First-principles data

With r2SCAN, we obtain for orthorhombic ScMo3B4 (Amm2) a mean Sc Bader volume of 8.8 Å³, a mean Mo Bader volume of 13.6 Å³ and a mean B Bader volume of 9.0 Å³.
Calculations on YPtCuSi2 (P4/nmm) with r2SCAN yield a mean Y Bader volume of 14.9 Å³, a mean Pt Bader volume of 25.7 Å³, a mean Cu Bader volume of 14.7 Å³ and a mean Si Bader volume of 13.8 Å³.
With r2SCAN, we obtain for La2Au3Sb (Fmmm) a mean La Bader volume of 22.2 Å³, a mean Au Bader volume of 26.3 Å³ and a mean Sb Bader volume of 29.2 Å³.
Calculations on hexagonal NaHg2O2I (P6222) with r2SCAN yield a mean Na Bader volume of 9.6 Å³, a mean Hg Bader volume of 23.2 Å³, a mean O Bader volume of 16.0 Å³ and a mean I Bader volume of 42.9 Å³.
With r2SCAN, we obtain for hexagonal Fe(IO3)3 (P63) a mean Fe Bader volume of 7.6 Å³, a mean I Bader volume of 16.7 Å³ and a mean O Bader volume of 15.3 Å³.
Calculations on monoclinic V2FeNi6 (C2/m) with r2SCAN yield a mean V Bader volume of 9.3 Å³, a mean Fe Bader volume of 11.1 Å³ and a mean Ni Bader volume of 11.6 Å³.
Calculations on monoclinic Ta2Cr4Al3C3 (C2/c) with r2SCAN yield a mean Ta Bader volume of 14.7 Å³, a mean Cr Bader volume of 11.3 Å³, a mean Al Bader volume of 12.7 Å³ and a mean C Bader volume of 9.9 Å³.
Calculations on trigonal ordered CrSe1.5S0.5 (P3m1) with r2SCAN+rVV10 yield a mean Cr Bader volume of 9.8 Å³, a mean Se Bader volume of 24.8 Å³ and a mean S Bader volume of 22.7 Å³.
With r2SCAN+rVV10, we obtain for orthorhombic Sr5Sn2Sb6 (Pbam) a mean Sr Bader volume of 21.1 Å³, a mean Sn Bader volume of 29.4 Å³ and a mean Sb Bader volume of 47.0 Å³.
Calculations on tetragonal Ca2Cu3ZnSn4 (P-4m2) with r2SCAN yield a mean Ca Bader volume of 15.1 Å³, a mean Cu Bader volume of 18.6 Å³, a mean Zn Bader volume of 17.9 Å³ and a mean Sn Bader volume of 27.5 Å³.
Calculations on SrPdSbO6 (P312) with r2SCAN yield a mean Sr Bader volume of 17.7 Å³, a mean Pd Bader volume of 10.6 Å³, a mean Sb Bader volume of 9.2 Å³ and a mean O Bader volume of 15.1 Å³.
Calculations on Na2TiS3 (C2/m) with r2SCAN yield a mean Na Bader volume of 8.9 Å³, a mean Ti Bader volume of 9.1 Å³ and a mean S Bader volume of 30.0 Å³.
Calculations on Eu2PdAuIn4 (Amm2) with r2SCAN yield a mean Eu Bader volume of 21.2 Å³, a mean Pd Bader volume of 23.9 Å³, a mean Au Bader volume of 27.1 Å³ and a mean In Bader volume of 24.9 Å³.
With r2SCAN+rVV10, we obtain for monoclinic VOF3 (P21/c) a mean V Bader volume of 6.5 Å³, a mean O Bader volume of 15.9 Å³ and a mean F Bader volume of 13.8 Å³.
Calculations on orthorhombic Mg2Pd3Au3 (Pmmm) with r2SCAN yield a mean Mg Bader volume of 5.5 Å³, a mean Pd Bader volume of 18.5 Å³ and a mean Au Bader volume of 20.7 Å³.
With r2SCAN, we obtain for Ba2AgZn (P4/mmm) a mean Ba Bader volume of 30.8 Å³, a mean Ag Bader volume of 38.0 Å³ and a mean Zn Bader volume of 36.2 Å³.
With r2SCAN, we obtain for tetragonal CaPd2As2 (P4/mmm) a mean Ca Bader volume of 14.2 Å³, a mean Pd Bader volume of 19.5 Å³ and a mean As Bader volume of 21.4 Å³.
With r2SCAN, we obtain for triclinic Ge12Si17P3 (P1) a mean Ge Bader volume of 22.3 Å³, a mean Si Bader volume of 19.0 Å³ and a mean P Bader volume of 26.2 Å³.
Calculations on tetragonal MnGaAlSe4 (I-4) with r2SCAN+rVV10 yield a mean Mn Bader volume of 15.2 Å³, a mean Ga Bader volume of 14.4 Å³, a mean Al Bader volume of 6.3 Å³ and a mean Se Bader volume of 34.2 Å³.
Calculations on ZnTiNb2O8 (P2) with r2SCAN yield a mean Zn Bader volume of 8.9 Å³, a mean Ti Bader volume of 6.9 Å³, a mean Nb Bader volume of 9.1 Å³ and a mean O Bader volume of 12.3 Å³.
Calculations on MgCrRh14 (P4/mmm) with r2SCAN yield a mean Mg Bader volume of 4.8 Å³, a mean Cr Bader volume of 9.8 Å³ and a mean Rh Bader volume of 14.7 Å³.
With r2SCAN+U, we obtain for trigonal KTlWF6 (P-31c) a mean K Bader volume of 20.6 Å³, a mean Tl Bader volume of 33.2 Å³, a mean W Bader volume of 11.3 Å³ and a mean F Bader volume of 17.6 Å³.
Calculations on tetragonal Lu2Cu2In (P4/mbm) with r2SCAN yield a mean Lu Bader volume of 15.5 Å³, a mean Cu Bader volume of 20.1 Å³ and a mean In Bader volume of 27.1 Å³.
With r2SCAN, we obtain for SrLaGaO4 (Cmcm) a mean Sr Bader volume of 15.7 Å³, a mean La Bader volume of 18.2 Å³, a mean Ga Bader volume of 6.7 Å³ and a mean O Bader volume of 13.2 Å³.